Formula	System	Method	Remark	Result
amorphous 1:3:6 indium-gallium-zinc oxide	Zn atom (bonded to 4 O; 2.34 Å from the defect) at an O vacancy holding one H (charge -1; as H on metal; the missing O was bonded to 1 In, 1 Ga and 2 Zn; nearest metals Zn at 1.5 Å, Ga at 1.7 Å, Zn at 2.0 Å, In at 2.6 Å and Ga at 3.5 Å)	LAK on r2SCAN geometries	such values missed their lab check; a learned potential made the glass; metals trap two of the electrons, and in HSE06 such forms are almost never as stable as charge +1	zinc-67 quadrupolar coupling C_Q -22.2 MHz
amorphous 1:2:1 indium-gallium-zinc oxide	Zn atom (bonded to 5 O at 1.97 to 2.19 Å), defect-free, quenched sample 5	LAK on r2SCAN geometries	such values missed their lab check; a learned potential made the glass	zinc-67 quadrupolar coupling C_Q 14.3 MHz
amorphous 2:3:1 indium-gallium-zinc oxide	Zn atom (neighbours O at 1.85, 1.96 and 2.04 Å; H at 1.65 Å; nearest metal Zn at 2.68 Å; 1.65 Å from the defect) at an O vacancy holding one H (charge +1; as H on metal; the missing O was bonded to 1 In, 1 Ga and 2 Zn; nearest metals Zn at 1.9 Å, Zn at 2.0 Å, Ga at 2.1 Å, In at 2.4 Å and In at 3.3 Å)	HSE06 on r2SCAN geometries	such values missed their lab check; a learned potential made the glass	zinc-67 quadrupolar coupling C_Q -24.8 MHz; EFG asymmetry parameter η 0.66
amorphous Ga-Zn oxide (Ga:Zn = 1:5)	Zn atom (bonded to 4 O; to 3 O without the defect; 2.67 Å from the defect) at interstitial H (charge -1; as a hydroxyl; nearest metals Zn at 2.4 Å, Ga at 2.4 Å, Zn at 2.5 Å, Zn at 2.7 Å and Zn at 2.7 Å)	r2SCAN meta-GGA	such values missed their lab check; a learned potential made the glass; metals trap two of the electrons, and in HSE06 such forms are almost never as stable as charge +1; includes a lasting rearrangement of the glass	zinc-67 quadrupolar coupling C_Q 19.2 MHz; EFG asymmetry parameter η 0.77
indium zinc oxide (amorphous, 1 In per 3 Zn)	Zn atom (bonded to 4 O; 3.58 Å from the defect) at an O vacancy with one H 2.2 Å away (charge -1; as H on metal; the missing O was bonded to 1 In and 3 Zn; the metals nearest to the vacant site are Zn at 1.6 Å, In at 1.9 Å, Zn at 2.1 Å, Zn at 2.2 Å and Zn at 3.2 Å)	LAK on r2SCAN geometries	such values missed their lab check; a learned potential made the glass; the structure isn't a minimum in HSE06; it may ionize in a larger cell; metals trap two of the electrons, and in HSE06 such forms are almost never as stable as charge +1	zinc-67 quadrupolar coupling C_Q 17.9 MHz
amorphous 2:1:2 indium-gallium-zinc oxide	Zn atom (bonded to 4 O; 2.69 Å from the defect) at an O vacancy holding one H (charge +1; as H on metal; the missing O was bonded to 1 Ga and 3 Zn; nearest metals Zn at 2.0 Å, Zn at 2.2 Å, Ga at 2.3 Å, Zn at 2.7 Å and Zn at 3.3 Å)	LAK on r2SCAN geometries	such values missed their lab check; a learned potential made the glass	zinc-67 quadrupolar coupling C_Q -29.6 MHz
amorphous 1:1:4 indium-gallium-zinc oxide	Zn atom (bonded to 4 O at 1.92 to 2.05 Å) (the higher in coupling of 2 such), defect-free, quenched sample 5	r2SCAN with semicore states	such values missed their lab check; a learned potential made the glass	zinc-67 quadrupolar coupling C_Q 14.6 MHz
indium zinc oxide (amorphous, 1 In per 5 Zn)	Zn atom (neighbours O at 1.90, 1.92, 1.95 and 2.33 Å; nearest metal Zn at 2.81 Å; 2.64 Å from the defect) at an O vacancy (charge +2; the missing O was bonded to 2 In and 2 Zn; nearest metals In at 2.4 Å, In at 2.5 Å, Zn at 2.6 Å, Zn at 2.6 Å and Zn at 3.4 Å)	LAK on r2SCAN geometries	such values missed their lab check; a learned potential made the glass	zinc-67 quadrupolar coupling C_Q 39.0 MHz; EFG asymmetry parameter η 0.52
amorphous In-Zn oxide (In:Zn = 1:2)	Zn atom (bonded to 4 O; 2.61 Å from the defect) at interstitial H (charge +1; as a hydroxyl; nearest metals Zn at 2.4 Å, Zn at 2.5 Å, Zn at 2.6 Å, In at 2.7 Å and Zn at 3.0 Å)	HSE06 on r2SCAN geometries	such values missed their lab check; a learned potential made the glass	zinc-67 quadrupolar coupling C_Q 23.6 MHz
amorphous In-Ga-Zn oxide (In:Ga:Zn = 1:3:2)	Zn atom (bonded to 4 O; 2.89 Å from the defect) at interstitial H (charge +1; as a hydroxyl; nearest metals Ga at 2.3 Å, Ga at 2.4 Å, Zn at 2.5 Å, Zn at 2.9 Å and Ga at 3.1 Å)	r2SCAN meta-GGA	such values missed their lab check; a learned potential made the glass; includes a lasting rearrangement of the glass	zinc-67 quadrupolar coupling C_Q 14.8 MHz; EFG asymmetry parameter η 0.83
gallium zinc oxide (amorphous, 5 Ga per 1 Zn)	Zn atom (bonded to 4 O; 3.69 Å from the defect) at an O vacancy (charge +2; the missing O was bonded to 2 Ga and 1 Zn; nearest metals Ga at 2.0 Å, Ga at 2.1 Å, Zn at 2.5 Å, Ga at 3.6 Å and Zn at 3.7 Å)	r2SCAN meta-GGA	such values missed their lab check; a learned potential made the glass	zinc-67 quadrupolar coupling C_Q 45.1 MHz; EFG asymmetry parameter η 0.30
amorphous 1:1:2 indium-gallium-zinc oxide	Zn atom (bonded to 4 O; 2.59 Å from the defect) at interstitial H (charge +1; as a hydroxyl; nearest metals Zn at 2.4 Å, Zn at 2.6 Å, Zn at 2.8 Å, Ga at 2.9 Å and In at 3.0 Å)	LAK on r2SCAN geometries	such values missed their lab check; a learned potential made the glass; includes a lasting rearrangement of the glass	zinc-67 quadrupolar coupling C_Q 18.4 MHz
amorphous 10:1:1 indium-gallium-zinc oxide	Zn atom (neighbours O at 1.81, 1.88 and 1.98 Å; nearest metal In at 2.94 Å; 2.48 Å from the defect) at an O vacancy (charge +2; the missing O was bonded to 2 In and 1 Zn; nearest metals In at 2.4 Å, Zn at 2.5 Å, In at 2.6 Å, In at 3.3 Å and In at 3.6 Å)	LAK on r2SCAN geometries	such values missed their lab check; a learned potential made the glass; the structure isn't a minimum in HSE06; includes a lasting rearrangement of the glass	zinc-67 quadrupolar coupling C_Q 50.5 MHz; EFG asymmetry parameter η 0.73
gallium zinc oxide (amorphous, 1 Ga per 2 Zn)	Zn atom (bonded to 4 O at 1.92 to 2.03 Å), defect-free, quenched sample 4	r2SCAN with semicore states	such values missed their lab check; a learned potential made the glass; the sign means little, as η is near 1	zinc-67 quadrupolar coupling C_Q 17.8 MHz
amorphous Ga-Zn oxide (Ga:Zn = 1:1)	Zn atom (bonded to 4 O; 2.93 Å from the defect) at an O vacancy holding one H (charge -1; as H on metal; the missing O was bonded to 2 Ga and 1 Zn; nearest metals Ga at 1.2 Å, Ga at 1.7 Å, Zn at 2.7 Å, Ga at 3.5 Å and Zn at 3.6 Å)	LAK on r2SCAN geometries	such values missed their lab check; a learned potential made the glass; metals trap two of the electrons	zinc-67 quadrupolar coupling C_Q 18.6 MHz
amorphous In-Zn oxide (In:Zn = 5:1)	Zn atom (bonded to 5 O at 2.00 to 2.32 Å), defect-free, quenched sample 7	r2SCAN with semicore states	such values missed their lab check; a learned potential made the glass	zinc-67 quadrupolar coupling C_Q 25.7 MHz
amorphous 2:1:3 indium-gallium-zinc oxide	Zn atom (bonded to 4 O; 3.07 Å from the defect) at interstitial H (charge +1; as a hydroxyl; nearest metals Zn at 2.3 Å, Ga at 2.5 Å, Ga at 2.6 Å, In at 2.6 Å and In at 2.9 Å)	HSE06 on r2SCAN geometries	such values missed their lab check; a learned potential made the glass	zinc-67 quadrupolar coupling C_Q 14.7 MHz
amorphous 5:1:6 indium-gallium-zinc oxide	Zn atom (bonded to 4 O; 3.31 Å from the defect) at an O vacancy holding two H (charge 0; as two H on metals; the missing O was bonded to 4 Zn; nearest metals Zn at 1.9 Å, Zn at 1.9 Å, Zn at 1.9 Å, Zn at 2.2 Å and Ga at 3.5 Å)	HSE06 on r2SCAN geometries	such values missed their lab check; a learned potential made the glass	zinc-67 quadrupolar coupling C_Q 20.8 MHz
amorphous In-Ga-Zn oxide (In:Ga:Zn = 3:1:1)	Zn atom (bonded to 4 O at 1.93 to 2.09 Å), defect-free, quenched sample 8	r2SCAN with semicore states	such values missed their lab check; a learned potential made the glass	zinc-67 quadrupolar coupling C_Q 31.8 MHz
InGaZnO4 in a low-density amorphous state at 5.53 g/cm³	Zn atom (bonded to 4 O; 3.74 Å from the defect) at an O vacancy with one H 2.6 Å away (charge -1; as H on metal; the missing O was bonded to 2 In and 1 Zn; the metals nearest to the vacant site are In at 1.5 Å, In at 1.9 Å, Zn at 3.3 Å, Zn at 3.4 Å and Zn at 3.5 Å)	HSE06 on r2SCAN geometries	such values missed their lab check; a learned potential made the glass; the structure isn't a minimum in HSE06; metals trap two of the electrons, and in HSE06 such forms are almost never as stable as charge +1; the sign means little, as η is near 1	zinc-67 quadrupolar coupling C_Q -18.4 MHz
amorphous In-Zn oxide (In:Zn = 1:1)	Zn atom (bonded to 4 O; 2.73 Å from the defect) at an O vacancy (charge +2; the missing O was bonded to 2 In and 2 Zn; nearest metals In at 2.1 Å, In at 2.2 Å, Zn at 2.4 Å, Zn at 2.7 Å and Zn at 3.3 Å)	HSE06 on r2SCAN geometries	such values missed their lab check; a learned potential made the glass	zinc-67 quadrupolar coupling C_Q -34.2 MHz
amorphous 3:1:2 indium-gallium-zinc oxide	Zn atom (bonded to 5 O; 3.44 Å from the defect) at an O vacancy (charge +2; the missing O was bonded to 3 In; nearest metals In at 2.5 Å, In at 2.6 Å, In at 3.0 Å, Zn at 3.2 Å and Zn at 3.4 Å)	LAK on r2SCAN geometries	such values missed their lab check; a learned potential made the glass	zinc-67 quadrupolar coupling C_Q 9.1 MHz
amorphous In-Zn oxide (In:Zn = 2:1)	Zn atom (bonded to 4 O at 1.87 to 2.11 Å), defect-free, quenched sample 6	r2SCAN with semicore states	such values missed their lab check; a learned potential made the glass; the sign means little, as η is near 1	zinc-67 quadrupolar coupling C_Q -27.0 MHz
gallium zinc oxide (amorphous, 2 Ga per 1 Zn)	Zn atom (bonded to 4 O; to 5 O without the defect; 2.33 Å from the defect) at an O vacancy (charge 0; the missing O was bonded to 2 Ga and 2 Zn; nearest metals Zn at 2.1 Å, Ga at 2.2 Å, Ga at 2.2 Å, Zn at 2.3 Å and Ga at 3.5 Å)	HSE06 on r2SCAN geometries	such values missed their lab check; a learned potential made the glass	zinc-67 quadrupolar coupling C_Q -25.3 MHz